Computed values

| crystal | case | functional | remark | mean harmonic wavenumber weighted by IR intensity [cm-1] | harmonic frequency with H replaced by D [cm-1] |
|---|---|---|---|---|---|
| α-cristobalite SiO2(101) with 4.9 single silanols per nm² | band of the bend of OH bonded to Si (mixed with the Si-O stretch of OH bonded to Si; motion of the slab's own bonds; 6 modes per cell) at the reacting site after the step O-SiMe3* + WF6 → O-WF5* + SiMe3F (earlier: SiMe3(NMe2) binds at O-H and loses NMe2 as HNMe2), 1.6 nm² cell | r2SCAN+rVV10 | such values missed their lab check in r2SCAN+rVV10; the product may have lower forms | 881 | 702 |